Computed values

## Si at the Al(111)/TiN(111) coincidence interface with Ti-terminated TiN, solute at the most compressed of the Al sites, 0.90 nm² of interface per solute, matching 13:12 surface unit cells, rotated 16.1°, TiN at -1.7% and -1.7% strain
r²SCAN results
remark: not checked against measurements; an idealized interface, with no sites tried inside the TiN
segregation energy from a substitutional site in bulk Al (negative if bound): -0.10 eV

## diamond (carbon), Co_i center, charge state -1, free-carrier scattering neglected
HSE06 (partly with r2SCAN force constants) + T-matrix and Boltzmann transport results
remark: the same calculation in r2SCAN missed its lab check on dopants that give free carriers; from a small supercell, whose images affect the defect strongly
threshold defect concentration (lowering the lattice thermal conductivity at 300 K by 10%): 8.9e+17 cm⁻³
threshold defect concentration (lowering the lattice thermal conductivity at 300 K by 50%): 1.2e+19 cm⁻³

## hydroxylated α-Al2O3(0001) (15.3 bridging OH/nm²), band of the rock of CH3 bonded to Si (the 3rd highest in wavenumber of 3 such; one mode per cell) at the reacting site after the step O-H* + SiMe3Cl → O-SiMe3* + HCl, slab model with a cell area of 1.4 nm²
PBEsol results
remark: not checked against measurements; the product may have lower forms; rough, from few k-points
infrared intensity (per cell, summed over both in-plane directions): 0.2 km/mol

## amorphous phase of In-Ga-Zn-O with 3:2:1 cation stoichiometry, O atom (of those within 4 Å) whose 1s level changes most at interstitial H (charge -1)
LAK on r2SCAN geometries results
remark: such values missed their lab check; a learned potential made the glass; some sites aren't minima in HSE06; some sites include a lasting rearrangement of the glass; most sites probably have a lower form
size of the quadrupole coupling C_Q of ¹⁷O (mean over 7 sites): 3.77 MHz
size of the quadrupole coupling C_Q of ¹⁷O (lowest of 7 sites): 1.83 MHz
size of the quadrupole coupling C_Q of ¹⁷O (highest of 7 sites): 6.52 MHz
scatter (1σ) of the size of the quadrupole coupling C_Q of ¹⁷O (over 7 sites): 1.68 MHz

## gaseous RuBr
ωB97M-V//PBE0-D3(BJ) results
remark: spin-orbit coupling is treated only roughly
ground-state spin multiplicity: 4

## amorphous In-Ga oxide (In:Ga = 1:5), O atom (bonded to 1 In and 2 Ga; 3.47 Å from the defect) at interstitial H (charge -1; as a hydroxyl; nearest metals Ga at 2.4 Å, Ga at 2.4 Å, In at 2.5 Å, In at 2.6 Å and Ga at 3.0 Å)
r²SCAN results
remark: such values missed their lab check; a learned potential made the glass; metals trap two of the electrons, and in HSE06 such forms are almost never as stable as charge +1
quadrupole coupling C_Q of ¹⁷O: 5.93 MHz
field-gradient asymmetry η: 0.49

## the gas-phase dissociative ionization e⁻ + InMe(O2CH) → In(O2CH) + CH3⁺ + 2 e⁻
PBE0-D3(BJ)//ωB97X-D3(BJ) results
remark: not checked against measurements
thermochemical threshold energy at 0 K: 10.73 eV

## (010) 180° domain wall in orthorhombic Pca21 Hf0.750Ti0.250O2, tetragonal distortion pattern reversed across the wall, polar layers aligned, Pbca-like at the wall, single random configuration of 168 sites
r2SCAN on r2SCAN+rVV10 geometries results
remark: not checked against measurements
wall energy: 12 mJ/m²
mean barrier for the wall to move one step, held flat (with oxygen crossing the cation plane): 236 mJ/m²

## ceria (CeO2) in Fm-3m, C on Ce's site
r2SCAN with HSE06 band edges results
zero phonon line (electron capture at charge +1): 2.78 eV
relaxation energy (electron capture at charge +1): 0.84 eV
mean phonon energy (electron capture at charge +1): 40 meV
lower bound on the Huang Rhys factor (electron capture at charge +1): 21.1
classical barrier to nonradiative capture (electron capture at charge +1): 1.12 eV
emission width at 300 K (electron capture at charge +1): 0.54 eV

## hexagonal lanthanum sesquioxide in P-3m1, O_i center, charge +1, spin 1/2, about Ci symmetry, nucleus: O with 1 O at 1.32 Å and 3 La at 2.55 to 2.60 Å, part of the defect and with the most spin, mean of 2 alike
DD-PBE0 on HSE06 geometries results
remark: this charge is never the stable one
isotropic ¹⁷O hyperfine coupling a: -35.3 MHz
axial ¹⁷O hyperfine coupling b (A∥ = a + 2b): -76.7 MHz
net spin on the atom (in its Voronoi cell): 0.426 electrons

## slab model of the orthorhombic Pca21 HfO2 (011) surface (free-standing, 8 cation layers), c as the polar axis, uptake of 1 HF per surface in a 37 Å² cell
r2SCAN+rVV10 results
remark: the same calculation in HSE06 missed its lab check; it may have no barrier to the lower form; sensitive to the arrangement of H; only metastable; the k-mesh can miss a band edge
ionisation energy (from the bulk band edge, polarization's positive face): 6.99 eV
ionisation energy (from the bulk band edge, polarization's negative face): 9.26 eV

## gas-phase ion-pair formation e⁻ + Zr(CH2tBu)Cl3 → Zr(CH2tBu)Cl2⁺ (rearranged) + Cl⁻ + e⁻
ωB97M-V//ωB97X-D3(BJ) results
remark: not checked against measurements
thermochemical threshold energy at 0 K: 7.79 eV

## CH3NH2* → CH2NH2* + H* on the Si-terminated CoSi2(111) surface
harmonic transition-state theory on rev-vdW-DF2 results
remark: this method missed its lab check on barriers
log10 of the forward rate constant in s⁻¹ (200 °C): -2.1
log10 of the forward rate constant in s⁻¹ (300 °C): 0.3
log10 of the forward rate constant in s⁻¹ (400 °C): 2.0
log10 of the backward rate constant in s⁻¹ (300 °C, per site at unit coverages): 5.3
log10 of the reaction probability per collision from the gas (300 °C): -6.8

## electron-induced heterolysis Ru(CO)2(PF3) → Ru(CO)2⁺ + PF3⁻ in the gas phase
r2SCAN-D4//ωB97X-D3(BJ) results
remark: not checked against measurements
thermochemical threshold energy at 0 K: 9.50 eV

## amorphous phase of In-Ga-Zn-O with 3:1:2 cation stoichiometry, O atom (bonded to 1 Ga and 3 Zn; 3.64 Å from the defect) at an O vacancy (charge 0; the missing O was bonded to 2 In and 1 Ga; nearest metals Ga at 1.5 Å, In at 1.8 Å, In at 2.5 Å, Ga at 3.4 Å and Zn at 3.5 Å)
LAK on r2SCAN geometries results
remark: such values missed their lab check; a learned potential made the glass
quadrupole coupling C_Q of ¹⁷O: 0.92 MHz

## Rh + Ag system (two neutral atoms in free space), lowest-lying electronic state obtained
scalar-relativistic r2SCAN results
energy of the next electron configuration found above the lowest (0.45 Å apart): 0.01 eV
energy of the next electron configuration found above the lowest (0.5 Å apart): 0.74 eV
energy of the next electron configuration found above the lowest (0.6 Å apart): 0.87 eV
energy of the next electron configuration found above the lowest (0.7 Å apart): 0.12 eV
energy of the next electron configuration found above the lowest (0.8 Å apart): 0.35 eV
energy of the next electron configuration found above the lowest (0.9 Å apart): 0.24 eV

## bare Co(0001), reaction AcOH → C2H3O2* + H* (by C-H scission; AcOH = acetic acid), 0.84 nm² cell
r2SCAN+rVV10 results
remark: this method missed its lab check on barriers
activation barrier (from the adsorbed state): 0.87 eV
transition-state energy (relative to the separated reactants): 0.00 eV

## bare TiN(100), tricarbonyl(trimethylenemethane)ruthenium adsorbed on a full inhibitor layer of 1,2,4-triazole (bound by triazole → C2H2N3* + ½ H2; 5.6 per nm²), 1.78 nm² cell
optB88-vdW//r2SCAN+rVV10 results
remark: not checked against measurements
molecular adsorption energy (negative if bound): -0.74 eV

## gas-phase dissociative electron attachment e⁻ + ZrMeCl2 → ZrCl2⁻ + CH3
CCSD(T)//ωB97X-D3(BJ) results
remark: not checked against measurements
thermochemical threshold energy at 0 K: 1.58 eV

## the gas-phase reaction ZrCl3(OtBu) → ZrCl2(OtBu) + Cl
ωB97M-V//PBE0-D3(BJ) results
remark: not checked against measurements
bond dissociation enthalpy at 298 K: 487.2 kJ/mol
Gibbs energy of reaction at 298 K and 1 bar: 445 kJ/mol
Gibbs energy of reaction at 500 K and 1 bar: 415 kJ/mol
Gibbs energy of reaction at 700 K and 1 bar: 386 kJ/mol

## a-Si3N4 slab terminated by NH2 (4.3 nm⁻²) and NH (4.3 nm⁻²), reaction [C2H3O2]* + Mo(MeCp)(CO)2(NO) → [C2H3O2]Mo(MeCp)(CO)(NO)* + CO (Mo(MeCp)(CO)2(NO) = dicarbonyl(methylcyclopentadienyl)(nitrosyl)molybdenum) at a full inhibitor layer of acetic acid (bound by AcOH + NH2* → C2H3O2* + NH3; 4.3 per nm²), less one molecule per cell,, 1.16 nm² periodic slab, gas held at 10 Pa
transition-state theory on HSE06-D3(BJ)//r2SCAN+rVV10 results
remark: not checked against measurements; its edge-sharing tetrahedra may be unusually reactive; one patch of a glass that a learned potential made; the slab has a lower form; with estimated vibrations
Arrhenius activation energy of the reaction from the adsorbed state (250 °C): 1.77 eV
log10 of the rate constant of the reaction from the adsorbed state in s⁻¹ (250 °C): -4.0
log10 of the reverse rate constant in s⁻¹ (250 °C): 6.9
Arrhenius activation energy of desorption of the gaseous product (250 °C): 0.20 eV
log10 of the rate constant of desorption of the gaseous product in s⁻¹ (250 °C): 11.9
log10 of the reaction probability per collision (250 °C): -14.4

## gas-phase reaction HfI4 + H2S → HfI3(SH) + HI
ωB97M-V//PBE0-D3(BJ) results
remark: not checked against measurements; the barrier from the reactants' complex may be much higher
activation enthalpy at 298 K (one step, from separated reactants): 69.0 kJ/mol
Gibbs energy of activation at 298 K and 1 bar (one step, from separated reactants): 108 kJ/mol
Gibbs energy of activation at 500 K and 1 bar (one step, from separated reactants): 136 kJ/mol
Gibbs energy of activation at 700 K and 1 bar (one step, from separated reactants): 162 kJ/mol

## orthorhombic Sc9Ni5Ge8 in Immm, crystal structure from r²SCAN, cell edges a, b, c in order of increasing length
LAK + Boltzmann transport with a constant mean free path results
remark: not checked against measurements
transverse orbital magnetoresistance Δρ/ρ (averaged over three axes, with field times mean free path at 100 T nm): 2.2 %
transverse orbital magnetoresistance Δρ/ρ (averaged over three axes, with field times mean free path at 1000 T nm): 63 %
longitudinal orbital magnetoresistance Δρ/ρ (averaged over three axes, with field times mean free path at 100 T nm): 0.96 %
longitudinal orbital magnetoresistance Δρ/ρ (averaged over three axes, with field times mean free path at 1000 T nm): 20 %

## substitutional In on the B site (In_B) in freestanding monolayer h-BN
dielectric-dependent range-separated hybrid r2SCAN results
remark: the electrons may not be bound; such values missed their lab check
transition level above valence band (-1/-2): 7.54 eV
transition level relative to the vacuum level (-1/-2): -0.31 eV